Relaxed structures from a DFT study of a free-standing (0001) film of 2 cation layers cut from wurtzite (P63mc) AlN; 2×2 cell, with 3 × (OH⁻ added on the positive face and H⁺ added on the negative face) per 33 Å² cell

They can include metastable forms, forms that only their symmetry keeps from distorting, and reference structures, such as a clean host or a free molecule. Many lattices were held, and may come from another functional. Learned potentials proposed many of the starting structures, and made any amorphous part.

A film (8 Al, 6 H, 8 N and 3 O atoms), relaxed in r2SCAN+rVV10:
25
Lattice="6.2034 0 0 3.1017 5.3723 0 0 0 20.5" pbc="T T F"
H 1.414 0.818 7.023
H 4.727 0.774 7.118
H 3.024 3.687 7.105
N 1.51 0.862 8.039
N 4.675 0.885 8.133
N 3.109 3.591 8.119
N 6.267 3.603 8.227
Al 3.064 1.762 8.589
Al 6.215 1.862 8.71
Al 4.728 4.43 8.692
Al 7.746 4.462 8.814
N 2.97 1.713 10.406
N 6.175 1.788 10.599
N 4.641 4.43 10.572
N 7.843 4.524 10.777
Al 1.472 0.827 11.173
Al 4.565 1.045 11.197
Al 3.197 3.428 11.2
Al 6.231 3.59 11.212
O 4.056 2.33 12.503
O 1.503 0.632 12.902
H 4.806 2.742 13.015
O 6.263 3.547 12.986
H 5.992 4.379 13.4
H 1.381 1.392 13.477

A film (8 Al, 6 H, 8 N and 3 O atoms), relaxed in r2SCAN+rVV10:
25
Lattice="6.2034 0 0 3.1017 5.3723 0 0 0 20.4" pbc="T T F"
H 1.376 0.809 6.978
H 4.751 0.761 7.074
H 6.344 3.625 7.12
N 1.5 0.87 7.991
N 4.653 0.883 8.085
N 3.08 3.594 8.118
N 6.234 3.602 8.137
Al 3.052 1.829 8.519
Al 4.598 4.434 8.64
Al 6.198 1.798 8.686
Al 7.832 4.462 8.768
N 2.98 1.674 10.359
N 6.187 1.807 10.544
N 4.69 4.426 10.523
N 7.835 4.518 10.73
Al 1.496 0.821 11.127
Al 4.566 1.038 11.147
Al 3.211 3.412 11.075
Al 6.243 3.597 11.231
O 4.063 2.331 12.435
O 1.442 0.631 12.855
H 4.781 2.733 12.987
O 6.281 3.539 12.993
H 1.306 1.396 13.422
H 6.013 4.363 13.422
